Computed values

According to GGA-PBEsol, a neutral Ti monovacancy (V_Ti) in strontium titanium aluminum oxide (Sr2TiAlO6) [Fm-3m] (40-atom supercell) has a N(E) within ~0.4 eV of E<sub>F</sub> of 0.744 states/eV per atom.
According to GGA-PBEsol, the Ti<sub>Bi</sub> defect in Bi<sub>2</sub>S<sub>3</sub>O<sub>12</sub> [C2/c, no. 15] (1 out of 4) has a theoretical maximum gap around the Fermi energy of 2.813 eV and a theoretical ε(lowest unoccupied) − ε(highest occupied) of 0.158 eV.
At the GGA-PBEsol level, the neutral U<sub>Cu</sub> defect in UCu<sub>4</sub>Al<sub>8</sub> [I4/mmm, no. 139] (calculated in a cell of 26 atoms) shows an average outward relaxation of the first-neighbor shell around the defect of 0.114 Å and a displacement d<sub>max</sub> of the most displaced host atom of 0.737 Å.
According to r²SCAN, the Cd<sub>Ga</sub> defect in WCr<sub>4</sub>Ga [F-43m, no. 216] (1 out of 4) has a substitution energy of 1.3 eV.
At the vdW-DF3-opt2 level, the (001) MgY<sub>2</sub>S<sub>3</sub> surface [I4/mmm, no. 139] (thickness t = 8.2 Å) shows a N(E) within ~0.2 eV of E<sub>F</sub> of 0.556 states/eV per atom.
According to DFT-LDA, the neutral Mg<sub>Ag</sub> defect in Mg<sub>2</sub>Au<sub>2</sub>Ag [P4/mbm, no. 127] (calculated in a cell of 30 atoms) has a N(E) within ~0.4 eV of E<sub>F</sub> of 0.298 states/eV per atom.
At the r2SCAN+rVV10 level, the (100) MgFe<sub>4</sub>Sn<sub>6</sub> surface [I-42m, no. 121] (thickness t = 9.8 Å) (remark: doubtful: it includes the strain energy of another functional's geometry) shows a surface energy of 1.0 J m⁻².
According to r²SCAN, the (100) NbSiSb surface [P4/nmm, no. 129] (thickness t = 3.6 Å) has a mean nearest-neighbor separation of 2.586 Å, a film thickness (nucleus to nucleus) of 2.003 Å and a shortest interatomic distance d<sub>min</sub> of 2.416 Å.
According to r²SCAN, the (010) Pb<sub>5</sub>CdSe<sub>6</sub> surface [C2/m, no. 12] (thickness t = 19.1 Å) has an E<sub>vac</sub> − E<sub>VBM</sub> of 4.7 eV.
At the GGA-PBEsol level, the (101) Ti<sub>4</sub>Pd surface [I4/mmm, no. 139] (thickness t = 9.1 Å) shows a N(E) within ~0.2 eV of E<sub>F</sub> of 1.471 states/eV per atom.
According to HSE, the Zn<sub>Al</sub> defect (next to 3 As and 1 P) in Ga<sub>4</sub>Al<sub>2</sub>P<sub>5</sub>As [P3m1, no. 156] (1 out of 6) has a theoretical maximum gap around the Fermi energy of 1.550 eV and a theoretical ε(lowest unoccupied) − ε(highest occupied) of 0.000 eV.
At the PET-OMat-S (machine-learned potential) level, the (10-10) La<sub>3</sub>RhIn<sub>3</sub>Sn<sub>2</sub> surface [P-62m, no. 189] (thickness t = 6.6 Å) shows a surface energy of 0.7 J m⁻².
At the HSE level, the Li<sub>Cu</sub> defect in NbRh<sub>2</sub>Cu [P4/mmm, no. 123] (1 out of 8) shows a substitution energy of 0.0 eV.
According to GGA-PBEsol, ScNi<sub>2</sub>Al<sub>2</sub> [P4/nmm, no. 129] has a lowest zone-center optical phonon frequency (negative if imaginary) of 77.26 cm-1.
According to r2SCAN+SOC, the (110) surface of ThIrBi [F-43m] (12.0 Å film) has a conduction band minimum below the vacuum level of 3.5 eV.
At the r2SCANh level, the I<sub>Se</sub> defect in Cs<sub>4</sub>KCuO<sub>2</sub>Se [P4/mmm, no. 123] (1 out of 4) shows a theoretical maximum gap around the Fermi energy of 1.132 eV and a largest atomic spin magnetic moment of 0.035 Bohr magnetons.
At the r²SCAN level, the (110) Ta<sub>4</sub>CoAl surface [P4/mcc, no. 124] (thickness t = 8.8 Å) shows a surface energy of 3.0 J m⁻².
At the GGA-PBEsol level, Ca<sub>2</sub>Zn<sub>4</sub>AlSn<sub>3</sub> [C222, no. 21] (remark: doubtful: it relaxed to a cell whose proportions differ from the given one's by over 8%) shows a N(E) within ~0.4 eV of E<sub>F</sub> of 0.278 states/eV per atom, a frequency of the highest optical mode at Γ in the computed cell of 261.2 cm-1 and a mixing energy relative to CaZn<sub>2</sub>Al<sub>2</sub> and CaZn<sub>2</sub>Sn<sub>2</sub> in the I4/mmm structure of 5.618 meV atom⁻¹.
At the HSE level, the neutral V<sub>Ga</sub> defect in Ir<sub>2</sub>Ga [P2/m, no. 10] (calculated in a cell of 24 atoms) shows a N(E) within ~0.4 eV of E<sub>F</sub> of 0.464 states/eV per atom.
At the HSE level, the Mg<sub>Cr</sub> defect in B1 CrN (1 out of 16) (remark: not the ground state) shows a N(E) within ~0.4 eV of E<sub>F</sub> of 0.196 states/eV per atom, a spin polarization P close to the Fermi level of 99.61 % and a largest atomic spin magnetic moment of 2.668 Bohr magnetons.
At the HSE level, the (010) surface of Sc4GaN5 [Immm] (8.9 Å film) shows a conduction band minimum below the vacuum level of 2.7 eV.
At the GGA-PBEsol level, the neutral V<sub>Y</sub> defect in YSc<sub>3</sub>Ni<sub>4</sub> [R-3m, no. 166] (calculated in a cell of 32 atoms) shows a N(E) within ~0.4 eV of E<sub>F</sub> of 0.679 states/eV per atom.
According to rev-vdW-DF2, LiTaRuSi [F-43m, no. 216] has a theoretical E<sub>g</sub>^dir of 1.617 eV.
At the r²SCAN level, Mg<sub>5</sub>La<sub>2</sub>Sc [I4/mmm, no. 139] shows a theoretical band gap of 0.0 eV.
At the optB88-vdW level, the neutral Ga<sub>i</sub> defect in Zr<sub>6</sub>NiGa<sub>2</sub> [P-62m, no. 189] (calculated in a cell of 27 atoms) shows a N(E) within ~0.4 eV of E<sub>F</sub> of 1.002 states/eV per atom.
At the r2SCAN+rVV10 level, Mn2GeBr6 [C2/m] shows a mean layer spacing of 6.275 Å.
At the MS-PBEl level, the (010) surface of SrAu2Sn2 [P21/m] (9.2 Å film) shows a workfunction of 3.8 eV.
At the r²SCAN level, a thin film exposing the (001) face of GeO<sub>2</sub> (ca. 10 Å thick, outermost oxygen exchanged for tellurium) shows a conduction band minimum below the vacuum level of 4.0 eV.
At the MGGAC level, the Au<sub>Rh</sub> defect in Mn<sub>2</sub>Ir<sub>9</sub>Rh [P4/mmm, no. 123] (1 out of 4) (remark: doubtful) shows a N(E) within ~0.4 eV of E<sub>F</sub> of 1.010 states/eV per atom, a spin polarization P close to the Fermi level of 30.29 %, a total magnetic moment per cell of 20.05 Bohr magnetons and a largest atomic spin magnetic moment of 3.587 Bohr magnetons.
According to r²SCAN, Cd substituting for Al in Rh3Al [P4/mbm] (1 in 8) has a lattice parameter along the a axis of 5.207 Å, a length of lattice vector c of 4.091 Å, a mean dopant-site bond length (CN = 8) of 2.657 Å and a change in average atomic volume of 1.395 %.
According to OFR2, a neutral N vacancy (site 5 of 5) in Ga6N5Sb [Pm] (24-atom cell, from the pure elements) (remark: doubtful: it includes the strain energy of another functional's geometry) has a ΔE<sub>f</sub> of 2.1 eV.
According to r²SCAN, Gd<sub>6</sub>AsO<sub>8</sub> [Cm, no. 8] (near configuration) has a theoretical maximum gap around the Fermi energy of 2.134 eV and a theoretical ε(lowest unoccupied) − ε(highest occupied) of 2.134 eV.